According to r2SCAN shifted to the HSE06 gap, LiSrSmS3 in C2/m has a long-wavelength limit of the optical refractive index n∞ of 2.26, an electronic dielectric constant of 5.10, a n at 589 nm of 2.37, a zero-frequency electronic birefringence Δn(0) of 0.052, a birefringence (λ = 589 nm) of 0.064 and a lowest photon energy with direct absorption coefficient α_dir ≥ 1 μm⁻¹ of 3.09 eV.
At the r2SCAN+rVV10 shifted to the HSE06 gap level, Rb2CaSn2S4 in C2/m shows a long-wavelength limit of the optical refractive index n∞ of 2.56, an electronic dielectric constant of 6.53, a n at 589 nm of 2.90, a zero-frequency electronic birefringence Δn(0) of 0.529, a birefringence (λ = 589 nm) of 1.408 and a lowest photon energy with direct absorption coefficient α_dir ≥ 1 μm⁻¹ of 1.53 eV.
According to r2SCAN+rVV10 shifted to the HSE06 gap, Pu2LiCsSe4 in Cmcm has a long-wavelength limit of the optical refractive index n∞ of 2.43, an electronic dielectric constant of 5.88, a n at 589 nm of 2.49, a zero-frequency electronic birefringence Δn(0) of 0.130, a birefringence (λ = 589 nm) of 0.089 and a lowest photon energy with direct absorption coefficient α_dir ≥ 1 μm⁻¹ of 1.81 eV.
According to r2SCAN+U+rVV10 shifted to the HSE06 gap, C6H12MnO14P2 in P-1 has a long-wavelength limit of the optical refractive index n∞ of 1.63, an electronic dielectric constant of 2.66, a n at 589 nm of 1.65, a zero-frequency electronic birefringence Δn(0) of 0.235, a birefringence (λ = 589 nm) of 0.262 and an Abbe number of 40.
At the r2SCAN shifted to the HSE06 gap level, Mo3LiCsO10 in Pnma shows a long-wavelength limit of the optical refractive index n∞ of 2.02, an electronic dielectric constant of 4.07, a n at 589 nm of 2.08, a zero-frequency electronic birefringence Δn(0) of 0.023, a birefringence (λ = 589 nm) of 0.013 and an Abbe number of 23.
According to r2SCAN+rVV10 shifted to the HSE06 gap, Cs2PbBr2Cl4 in I4/mmm has a long-wavelength limit of the optical refractive index n∞ of 1.92, an electronic dielectric constant of 3.69, a n at 589 nm of 2.15, a zero-frequency electronic birefringence Δn(0) of 0.087, a birefringence (λ = 589 nm) of 0.113 and a lowest photon energy with direct absorption coefficient α_dir ≥ 1 μm⁻¹ of 2.14 eV.
According to r2SCAN+rVV10 shifted to the HSE06 gap, C8H12Cl2CuN6 in P2_1/c has a long-wavelength limit of the optical refractive index n∞ of 1.65, an electronic dielectric constant of 2.73, a n at 589 nm of 1.67, a zero-frequency electronic birefringence Δn(0) of 0.160, a birefringence (λ = 589 nm) of 0.172 and an Abbe number of 42.
At the r2SCAN+rVV10 shifted to the HSE06 gap level, C20H24N2O6 in P-1 shows a long-wavelength limit of the optical refractive index n∞ of 1.87, an electronic dielectric constant of 3.50, a n at 589 nm of 2.05, a zero-frequency electronic birefringence Δn(0) of 0.728, a birefringence (λ = 589 nm) of 1.098 and a lowest photon energy with direct absorption coefficient α_dir ≥ 1 μm⁻¹ of 2.95 eV.
At the r2SCAN+rVV10 shifted to the HSE06 gap level, C18H10N2S2 in Pmn2_1 shows a long-wavelength limit of the optical refractive index n∞ of 2.03, an electronic dielectric constant of 4.13, a n at 589 nm of 2.15, a zero-frequency electronic birefringence Δn(0) of 0.440, a birefringence (λ = 589 nm) of 0.528 and an Abbe number of 10.
According to r2SCAN shifted to the HSE06 gap, InK6F12 in R-3 has a long-wavelength limit of the optical refractive index n∞ of 1.41, an electronic dielectric constant of 1.99, a n at 589 nm of 1.43, a zero-frequency electronic birefringence Δn(0) of 0.007, a birefringence (λ = 589 nm) of 0.007 and an Abbe number of 27.
At the r2SCAN shifted to the HSE06 gap level, CoCaBaN2 in C2/m shows a long-wavelength limit of the optical refractive index n∞ of 2.71, an electronic dielectric constant of 7.36, a n at 589 nm of 3.44, a zero-frequency electronic birefringence Δn(0) of 0.486, a birefringence (λ = 589 nm) of 0.940 and a lowest photon energy with direct absorption coefficient α_dir ≥ 1 μm⁻¹ of 1.62 eV.
According to r2SCAN shifted to the HSE06 gap, Zr9LaO20 in P1 has a long-wavelength limit of the optical refractive index n∞ of 2.18, an electronic dielectric constant of 4.74, a n at 589 nm of 2.28, a zero-frequency electronic birefringence Δn(0) of 0.170, a birefringence (λ = 589 nm) of 0.290 and a lowest photon energy with direct absorption coefficient α_dir ≥ 1 μm⁻¹ of 2.36 eV.
According to r2SCAN+rVV10 shifted to the HSE06 gap, VOCl3 in Pnma has a long-wavelength limit of the optical refractive index n∞ of 1.92, an electronic dielectric constant of 3.68, a n at 589 nm of 2.00, a zero-frequency electronic birefringence Δn(0) of 0.052, a birefringence (λ = 589 nm) of 0.086 and an Abbe number of 15.
At the r2SCAN+U shifted to the HSE06 gap level, Li2VO9S2 in I4cm shows a long-wavelength limit of the optical refractive index n∞ of 1.64, an electronic dielectric constant of 2.68, a n at 589 nm of 1.66, a zero-frequency electronic birefringence Δn(0) of 0.110, a birefringence (λ = 589 nm) of 0.117 and an Abbe number of 53.
At the r2SCAN+rVV10 shifted to the HSE06 gap level, AuK4HCl2 in P2/m shows a long-wavelength limit of the optical refractive index n∞ of 1.73, an electronic dielectric constant of 3.00, a n at 589 nm of 1.79, a zero-frequency electronic birefringence Δn(0) of 0.038, a birefringence (λ = 589 nm) of 0.060 and an Abbe number of 15.
According to r2SCAN shifted to the HSE06 gap, NpNa2K3O6 in C2/m has a long-wavelength limit of the optical refractive index n∞ of 1.83, an electronic dielectric constant of 3.36, a n at 589 nm of 1.88, a zero-frequency electronic birefringence Δn(0) of 0.008, a birefringence (λ = 589 nm) of 0.007 and an Abbe number of 22.
At the r2SCAN shifted to the HSE06 gap level, Ca2SrF6 in I4/mmm shows a long-wavelength limit of the optical refractive index n∞ of 1.46, an electronic dielectric constant of 2.14, a n at 589 nm of 1.47, a zero-frequency electronic birefringence Δn(0) of 0.001, a birefringence (λ = 589 nm) of 0.001 and an Abbe number of 110.
At the r2SCAN+rVV10 shifted to the HSE06 gap level, K4P2S6 in P2_1/c shows a long-wavelength limit of the optical refractive index n∞ of 1.97, an electronic dielectric constant of 3.87, a n at 589 nm of 2.03, a zero-frequency electronic birefringence Δn(0) of 0.068, a birefringence (λ = 589 nm) of 0.073 and an Abbe number of 21.
At the r2SCAN+rVV10 shifted to the HSE06 gap level, C10H4Cl8N2Zn in P4_2nm shows a long-wavelength limit of the optical refractive index n∞ of 1.81, an electronic dielectric constant of 3.27, a n at 589 nm of 1.86, a zero-frequency electronic birefringence Δn(0) of 0.066, a birefringence (λ = 589 nm) of 0.075 and an Abbe number of 23.
At the r2SCAN+rVV10 shifted to the HSE06 gap level, C14H20N2O10 in P-1 shows a long-wavelength limit of the optical refractive index n∞ of 1.69, an electronic dielectric constant of 2.86, a n at 589 nm of 1.73, a zero-frequency electronic birefringence Δn(0) of 0.182, a birefringence (λ = 589 nm) of 0.207 and an Abbe number of 25.
At the r2SCAN shifted to the HSE06 gap level, CdMgSi2P4 in I-4 shows a long-wavelength limit of the optical refractive index n∞ of 2.90, an electronic dielectric constant of 8.41, a n at 589 nm of 3.20, a zero-frequency electronic birefringence Δn(0) of 0.017, a birefringence (λ = 589 nm) of 0.005 and a lowest photon energy with direct absorption coefficient α_dir ≥ 1 μm⁻¹ of 2.66 eV.
At the r2SCAN shifted to the HSE06 gap level, strontium indate in Fd-3m shows a long-wavelength limit of the optical refractive index n∞ of 1.90, an electronic dielectric constant of 3.60, a n at 589 nm of 1.94, an Abbe number of 27, a lowest photon energy with direct absorption coefficient α_dir ≥ 1 μm⁻¹ of 3.94 eV and a computed absorption threshold measured from the band-gap energy of 0.63 eV.
At the r2SCAN+rVV10 shifted to the HSE06 gap level, UCrS4 in P2/m shows a long-wavelength limit of the optical refractive index n∞ of 2.75, an electronic dielectric constant of 7.54, a n at 589 nm of 3.07, a zero-frequency electronic birefringence Δn(0) of 0.487, a birefringence (λ = 589 nm) of 0.686 and a lowest photon energy with direct absorption coefficient α_dir ≥ 1 μm⁻¹ of 2.40 eV.
At the r2SCAN shifted to the HSE06 gap level, CmS2 in P2_1/c shows a long-wavelength limit of the optical refractive index n∞ of 2.95, an electronic dielectric constant of 8.73, a n at 589 nm of 3.40, a zero-frequency electronic birefringence Δn(0) of 0.381, a birefringence (λ = 589 nm) of 0.788 and a lowest photon energy with direct absorption coefficient α_dir ≥ 1 μm⁻¹ of 2.17 eV.
According to r2SCAN+rVV10 shifted to the HSE06 gap, Ce3Tl4S8 in R-3m has a long-wavelength limit of the optical refractive index n∞ of 2.79, an electronic dielectric constant of 7.80, a n at 589 nm of 3.05, a zero-frequency electronic birefringence Δn(0) of 0.000, a birefringence (λ = 589 nm) of 0.033 and a lowest photon energy with direct absorption coefficient α_dir ≥ 1 μm⁻¹ of 0.98 eV.
According to r2SCAN+rVV10 shifted to the HSE06 gap, AlCsSbH in R3m has a long-wavelength limit of the optical refractive index n∞ of 2.53, an electronic dielectric constant of 6.38, a n at 589 nm of 2.86, a zero-frequency electronic birefringence Δn(0) of 0.360, a birefringence (λ = 589 nm) of 0.577 and a lowest photon energy with direct absorption coefficient α_dir ≥ 1 μm⁻¹ of 2.49 eV.
At the r2SCAN+rVV10 shifted to the HSE06 gap level, ZrSe2 in P-6m2 shows a long-wavelength limit of the optical refractive index n∞ of 3.09, an electronic dielectric constant of 9.53, a n at 589 nm of 3.92, a zero-frequency electronic birefringence Δn(0) of 0.269, a birefringence (λ = 589 nm) of 1.307 and a lowest photon energy with direct absorption coefficient α_dir ≥ 1 μm⁻¹ of 1.76 eV.
According to r2SCAN shifted to the HSE06 gap with spin–orbit coupling, Cs2SrPa2O7 in I4/mmm has a long-wavelength limit of the optical refractive index n∞ of 1.87, an electronic dielectric constant of 3.50, a n at 589 nm of 1.90, a zero-frequency electronic birefringence Δn(0) of 0.056, a birefringence (λ = 589 nm) of 0.058 and an Abbe number of 41.
At the r2SCAN shifted to the HSE06 gap level, AcCdPO in P4/nmm shows a long-wavelength limit of the optical refractive index n∞ of 2.82, an electronic dielectric constant of 7.93, a n at 589 nm of 3.21, a zero-frequency electronic birefringence Δn(0) of 0.116, a birefringence (λ = 589 nm) of 0.308 and a lowest photon energy with direct absorption coefficient α_dir ≥ 1 μm⁻¹ of 2.14 eV.
At the r2SCAN+rVV10 shifted to the HSE06 gap level, CuKI2Br6 in P-1 shows a long-wavelength limit of the optical refractive index n∞ of 3.07, an electronic dielectric constant of 9.42, a n at 589 nm of 1.86, a zero-frequency electronic birefringence Δn(0) of 2.357, a birefringence (λ = 589 nm) of 1.415 and a lowest photon energy with direct absorption coefficient α_dir ≥ 1 μm⁻¹ of 0.70 eV.
According to r2SCAN+rVV10 shifted to the HSE06 gap, C16H15AgClN3 in P-1 has a long-wavelength limit of the optical refractive index n∞ of 1.83, an electronic dielectric constant of 3.35, a n at 589 nm of 1.89, a zero-frequency electronic birefringence Δn(0) of 0.375, a birefringence (λ = 589 nm) of 0.438 and an Abbe number of 17.
According to r2SCAN+rVV10 shifted to the HSE06 gap, C6H10CdCl4N2 in P2_1/c has a long-wavelength limit of the optical refractive index n∞ of 1.77, an electronic dielectric constant of 3.13, a n at 589 nm of 1.80, a zero-frequency electronic birefringence Δn(0) of 0.073, a birefringence (λ = 589 nm) of 0.081 and an Abbe number of 31.